{"compound": "Mg5Pt6Ga intermetallic", "space_group": "Immm, No. 71", "method": "r2SCAN", "N(E_F) including spin-orbit coupling [per eV per atom]": 0.20}
{"compound": "Mg3In4Ga intermetallic", "space_group": "I4/mmm, No. 139", "method": "r2SCAN", "Bader partial charge averaged over Mg sites [e]": 1.42, "Bader partial charge averaged over In sites [e]": -0.95, "Bader partial charge averaged over Ga sites [e]": -0.49}
{"compound": "La6AgIn intermetallic", "space_group": "I4/mmm, No. 139", "method": "r2SCAN", "interband contribution to ε_2 at 0.5 eV": 83, "interband contribution to ε_2 at 0.75 eV": 72, "interband contribution to ε_2 at 1 eV": 51, "interband contribution to ε_2 at 1.25 eV": 45, "interband contribution to ε_2 at 1.5 eV": 36, "interband contribution to ε_2 at 2 eV": 23}
{"compound": "Pd5PtCu2 intermetallic", "space_group": "Pbam, No. 55", "method": "r2SCAN", "ω_p [eV]": 5.51, "root mean square (RMS) electron velocity on the Fermi surface [×10⁵ m/s]": 3.96, "resistivity–mean free path product (ρλ) [×10⁻¹⁶ Ω m²]": 7.74, "min. plasma freq. [eV]": 5.33, "largest principal plasma frequency [eV]": 5.63, "ρ_0λ along the best axis [×10⁻¹⁶ Ω m²]": 7.51}
{"compound": "Cs2LiNbS4", "space_group": "P-1", "method": "r²SCAN+rVV10", "44 component of the elastic stiffness tensor in Voigt notation [GPa]": 5.1, "55 component of the elastic stiffness tensor in Voigt notation [GPa]": 8.8, "66 component of the elastic stiffness tensor in Voigt notation [GPa]": 5.1, "14 component of the elastic stiffness tensor in Voigt notation [GPa]": 0.6, "15 component of the elastic stiffness tensor in Voigt notation [GPa]": -0.7, "16 component of the elastic stiffness tensor in Voigt notation [GPa]": 0.9}
{"compound": "Sc8Ti intermetallic", "space_group": "I4/mmm, No. 139", "method": "r2SCAN", "L* (CIELAB colour)": 75, "a* (CIELAB colour)": 1, "color parameter b*": 4, "C*_ab": 5}
{"compound": "thallium zinc nickel fluoride Tl2ZnNiF6", "space_group": "P4/mmm, No. 123", "method": "r²SCAN+U shifted to the HSE06 gap", "n(0)": 1.83, "optical permittivity ε_opt": 3.35, "refractive index at 589 nm": 1.87, "double refraction at long wavelengths": 0.002, "optical birefringence at 589 nm": 0.003, "V-number": 34}
{"compound": "barium tin vanadium oxide BaSnV2O8", "space_group": "C2/m, No. 12", "method": "r2SCAN", "rigidity modulus [GPa]": 29.6, "Young's modulus E [GPa]": 74.6, "transverse contraction ratio": 0.26, "mass density [g/cm^3]": 4.24, "hydrostatic bulk modulus [GPa]": 41.6, "A^U": 1.4}
{"compound": "HfMnAl2", "space_group": "P4/mmm", "method": "r2SCAN", "Hf 5d PDOS per atom integrated over occupied states": 3.5, "occupied Hf 5d band centre relative to E_F [eV]": -2.21, "Mn 3d PDOS per atom integrated over occupied states": 5.6, "occupied Mn 3d band centre relative to E_F [eV]": -2.77, "Al 3p PDOS per atom integrated over occupied states": 2.3, "occupied Al 3p band centre relative to E_F [eV]": -3.27}
{"compound": "Sc2Mg3Ga3 intermetallic", "space_group": "Pm, No. 6", "method": "r2SCAN", "Re(ε) at 633 nm": -0.87, "imaginary part of the relative permittivity at 633 nm": 24}
{"compound": "Sr4As2O", "space_group": "P2_1/m, No. 11", "method": "r²SCAN+rVV10 shifted to the HSE06 gap", "n(0)": 2.72, "optical permittivity ε_opt": 7.38, "refractive index at 589 nm": 3.16, "double refraction at long wavelengths": 0.234, "optical birefringence at 589 nm": 0.347, "direct absorption edge (α = 1 μm⁻¹) [eV]": 1.33}
{"compound": "RbCuRhCl6", "space_group": "C2", "method": "r²SCAN+U+rVV10", "volume [Å3/atom]": 26.7}
{"compound": "Y4N3F", "space_group": "Cmmm", "method": "r2SCAN", "N_4d(E_F) of Y in states/(eV·Y atom)": 0.49, "N_2p(E_F) of N in states/(eV·N atom)": 0.059, "N_2p(E_F) of F in states/(eV·F atom)": 0.041}
{"compound": "Sc3Ni4 intermetallic", "space_group": "R-3, No. 148", "method": "r2SCAN", "volume [Å3/atom]": 14.9}
{"compound": "CaMg8Ni4 intermetallic", "space_group": "I4/mmm, No. 139", "method": "r2SCAN", "spectral reflectance R(λ) at 450 nm [%]": 70, "spectral reflectance R(λ) at 550 nm [%]": 59, "spectral reflectance R(λ) at 633 nm [%]": 56, "spectral reflectance R(λ) at 650 nm [%]": 57}
{"compound": "RaEuHfSnO6", "space_group": "F-43m, No. 216", "method": "HSE06", "calculated direct gap E_g^dir [eV]": 3.13, "calculated electronic band gap E_g with SOC included [eV]": 2.85}